First-principles data

At the r²SCAN+rVV10 level, ordered Cs₀.₅K₀.₅TlCl₂ (P2/m, no. 10) shows an EFG V_zz (Cs) of -2.52 ×10²¹ V/m², an EFG asymmetry parameter η at the Cs site of 0.91, a Cs NQCC (absolute value) of 0.209 MHz, a highest-frequency Cs NQR line of 0.041 MHz, an EFG V_zz (K) of 0.46 ×10²¹ V/m² and an EFG asymmetry parameter η at the K site of 0.84.

According to DFT-r2SCAN, TiNi6Cu (P4/mmm) (remark: metallic, and in good metals electrons carry most of the heat) has a bulk/shear modulus ratio of 2.22, a longitudinal sound velocity v_L of 6.18 km/s, a transverse speed of sound of 3.28 km/s, a mean acoustic wave velocity of 3.66 km/s, a θ_Debye of 489 K and an amorphous limit of the lattice thermal conductivity of 1.4 W/(m K).

At the DFT-r2SCAN level, strontium platinum gallium phosphide (Sr₂Pt₄Ga₃P) (P4̄m2, no. 115) shows a plasma frequency ω_p of 4.39 eV, a √⟨v_F²⟩ of 5.97 ×10⁵ m/s, a product of resistivity and mean free path of 16.5 ×10⁻¹⁶ Ω m², an ω_p,min of 2.62 eV, a maximum Drude plasma frequency of 5.04 eV and a resistivity–mean free path product along the best axis of 12.7 ×10⁻¹⁶ Ω m².

According to r²SCAN+rVV10, lead cerium fluoride (Pb₂CeF₈) (C2/m, no. 12) has a closest Ce–F contact distance of 2.19 angstrom and a closest Pb–F contact distance of 2.35 angstrom.

At the DFT-r2SCAN level, magnesium chromium iridium boride (Mg₂CrIr₅B₂) (P4/mbm, no. 127) shows an average Bader charge of Mg of 1.66 e, an average Bader charge of Cr of 1.03 e, an average Bader charge of Ir of -0.93 e and an average Bader charge of B of 0.14 e.

According to r²SCAN+rVV10, francium manganese telluride (Fr₂MnTe₂) (Ibam, no. 72) has an electron DOS mass m_de of 0.30 m₀, an effective DOS N_c (T = 300 K) of 4.1e+18 cm^-3, a CB1–CB2 separation within the CBM spin channel of 0.38 eV, a hole effective mass m_p* of 4.4 m₀, a density-of-states mass m_d* for holes of 6.1 m₀ and an effective density of states at the valence band edge at 300 K of 3.7e+20 cm^-3.

At the DFT-r2SCAN level, Sr3Zn9Ga2 (Immm) shows an EFG V_zz (Ga) of -3.34 ×10²¹ V/m², an EFG asymmetry parameter η at the Ga site of 0.54, a Ga NQCC (absolute value) of 13.8 MHz and a highest-frequency Ga NQR line of 7.24 MHz.

According to DFT-r2SCAN, the Sr-Mg-Sn compound SrMg₂Sn₂ (I4/mmm, no. 139) has a B_0 of 42 GPa.

At the r²SCAN shifted to the HSE06 gap level, barium strontium oxide (BaSr₂O₃) (P3̄m1, no. 164) shows a lowest photon energy with direct absorption coefficient α_dir ≥ 1 μm⁻¹ of 4.16 eV, a theoretical absorption onset relative to the band gap of 0.01 eV, a lowest photon energy with direct absorption coefficient α_dir ≥ 10 μm⁻¹ of 4.70 eV, an α_direct at λ = 589 nm of 0.00 per μm and a maximum theoretical PV efficiency for a 0.5-micrometer-thick absorber (direct absorption only) of 0.0 %.

At the DFT-r2SCAN level, NaBaBS₃ (C2/m, no. 12) shows an electron DOS mass m_de of 1.5 m₀, an effective DOS N_c (T = 300 K) of 4.4e+19 cm^-3, an energy separation to the next conduction band of 0.43 eV, a hole effective mass m_p* of 1.2 m₀, a density-of-states mass m_d* for holes of 2.8 m₀ and an effective density of states at the valence band edge at 300 K of 1.2e+20 cm^-3.

At the r²SCAN+U level, Mn₆O₅F₇ (C2, no. 5) shows an elastic constant C44 of 31.7 GPa, an elastic constant C55 of 82.9 GPa, an elastic constant C66 of 32.4 GPa, an elastic constant C15 of -9.9 GPa, an elastic constant C25 of 26.5 GPa and an elastic constant C35 of -16.1 GPa.

According to r²SCAN+rVV10, silver bismuth telluride (Ag₃BiTe₄) (Pmn2₁, no. 31) has an average Bader charge of Ag of 0.12 e, an average Bader charge of Bi of 0.65 e and an average Bader charge of Te of -0.25 e.